Simulation summary

compound & space group & system & method & remark & result & expt. \\
\hline
titanium trisulfide & Cmcm & nanosheet, 2-layer & revTPSS & doubtful: the gap is so narrow that the bands may be inverted & mean electron mass 0.56 electron masses & - \\
BaCaCoN2 & C2/m & - & WC & - & density of states within about 0.4 eV of the Fermi level 0.594 states/eV per atom; spin polarisation near the Fermi level -42.60 %; largest spin moment on one atom 0.852 μB & - \\
luzonite Cu3AsS4 & - & point defect Pb_As, 1 out of 4 & r2SCAN & - & substitution energy -0.16 eV & - \\
TiHf2NbTe8 & P1 & point defect Se_Te (site 8 of 8), 1 out of 16 & r²SCAN+D3(BJ) & - & substitution energy -0.74 eV & - \\
Fe2NiGa & F-43m & (110) surface, 8.0 Å film & PBEsol & - & surface energy 2.19 J/m² & - \\
Cr3C2 & R-3c & (0001) surface, 6.8 Å film & HSE06 & - & computed band gap 0.46 eV & bulk Cr3C2 (Pnma): band gap 0 eV (metallic, no gap) \\
fluorite-type vanadium dihydride & - & point defect Sn_V, 1 out of 16 & r2SCAN & doubtful & density of states within about 0.4 eV of the Fermi level 0.371 states/eV per atom; spin polarisation near the Fermi level -17.52 %; net spin moment of the cell 16.28 μB & - \\
AuAg4Zn4 & I4/mmm & (110) surface, 12.4 Å slab & AM05 & doubtful: it includes the strain energy of another functional's geometry & surface energy 1.28 J/m² & - \\
BaFe2H6 & P6/mmm & - & PBEsol+DMFT & - & largest lasting moment of a d shell in the paramagnet 1.721 μB; largest instantaneous moment of a d shell 2.256 μB & - \\
Zr3AgZn2 & P4/mmm & neutral Zn vacancy, 24-atom cell & HISS & - & density of states within about 0.4 eV of the Fermi level 0.620 states/eV per atom & - \\
MnFe2Ga & Immm & - & LDA & doubtful: it includes the strain energy of another functional's geometry & energy of formation -0.04 eV per atom & - \\
CaWO4 & C2/c & neutral W interstitial, 24-atom cell & DD-r²SCANH & doubtful & computed widest gap near the Fermi level 3.166 eV & - \\